formula	space group	method	L*	redness (a*)	b*	CIELAB chroma C*
Y<sub>5</sub>HfAs<sub>6</sub>	C2/m, #12	r²SCAN	68	-1	0.00	1
IrNb<sub>4</sub>S<sub>8</sub>	P6<sub>3</sub>/mmc, #194	r²SCAN	69	-3	1	3
SrRhInSn	R3m, #160	r²SCAN	76	-6	12	13
Y<sub>2</sub>Rh<sub>6</sub>SiB	Fm-3m, #225	r²SCAN	82	-5	4	7
Mg2ZnInGa	P21/m	r²SCAN	88	1	-2	2
ordered Ba<sub>0.5</sub>Sr<sub>0.5</sub>Sn<sub>2</sub>	P2/m, #10	r²SCAN	76	-1	-2	2
HfRuPtZn	F-43m, #216	r²SCAN	72	4	2	4
CeEuCo<sub>4</sub>Si<sub>4</sub>	P4/mmm, #123	r²SCAN	74	0.00	11	11
La<sub>2</sub>PtSi<sub>3</sub>	Fmmm, #69	r²SCAN	73	1	2	2
Mn₂NiPtN	P4/mmm	r²SCAN	77	-1	1	1
Sc<sub>2</sub>Zr<sub>2</sub>Zn	I4/mmm, #139	r²SCAN	76	8	1	8
NaMo<sub>3</sub>Se<sub>3</sub>	P6<sub>3</sub>/m, #176	r²SCAN	70	-3	-2	3
Y<sub>4</sub>Rh<sub>3</sub>Au	P4/mmm, #123	r²SCAN	72	4	8	9
Ni<sub>2</sub>Zn	P-3m1, #164	r²SCAN	82	0.00	8	8
MgPt<sub>2</sub>P	Pnma, #62	r²SCAN	70	2	-2	3
Mg<sub>3</sub>Cu<sub>2</sub>Ga	Fd-3m, #227	r²SCAN	90	-1	5	5
Zr<sub>2</sub>PdGe<sub>2</sub>	C2/m, #12	r²SCAN	76	1	5	5
Sr<sub>2</sub>PtGa<sub>2</sub>	C2/m, #12	r²SCAN	83	-4	15	15
MgAu<sub>2</sub>Ga	P6<sub>3</sub>/mmc, #194	r²SCAN	85	-4	8	9
rock-salt SnTe	Fm-3m, #225	r²SCAN+rVV10	89	7	0.00	7
MgPt<sub>6</sub>Zn<sub>5</sub>	Immm, #71	r²SCAN	80	0.00	5	5
Y<sub>2</sub>Pt<sub>5</sub>Cu<sub>2</sub>Au	P4/mbm, #127	r²SCAN	80	1	0.00	1
BaIn2As	P4mm	r²SCAN+rVV10	74	2	-8	8
Sc<sub>3</sub>Pd<sub>5</sub>Ag	P6<sub>3</sub>/mcm, #193	r²SCAN	70	2	-3	3